Computed values

PBEsol predicts that rhombohedral hafnium titanium niobium nitride Hf2TiNbN4 (R3m, no. 160) (biaxially strained by +1% in the (0001) plane) has a V/N of 10.7 Å^3/atom.
PBEsol predicts that RuPt (P4/mmm) has a calculated band-gap energy of 0.00 eV.
PET-OMAD-S (machine-learned potential) gives monoclinic Ba2BiTaO6 (biaxially strained by -0.5% in the (001) plane) a V/N of 15.5 Å^3/atom.
r2SCAN predicts that a nanosheet of lead tin chloride PbSnCl4 has an ionisation energy of 7.04 eV.
CHGNet 0.3.0 (machine-learned potential) predicts that hexagonal yttrium nickel boride Y3Ni13B2 (P6/mmm, no. 191) has a V/N of 12.8 Å^3/atom.
PBE predicts that orthorhombic MgSiN2 has a direction-averaged optical dielectric constant of 4.325 and a long-wavelength refractive index n∞ averaged over polarisation directions of 2.080.
PBE gives orthorhombic manganese iron germanide MnFe3Ge8 (C222, no. 21) a total magnetic moment per atom of 0.36 Bohr magnetons per atom.
MS2 predicts that Mo3VSe8 (Pmm2) (+4.5% shear strain between [001] and [010]) has an electronic density of states near the Fermi level (within about 0.4 eV) of 0.268 states/eV per atom.